Computed values

We ran r²SCAN on SrPd2Ag3 (Imm2) and found that its calculated bandgap is 0.00 eV.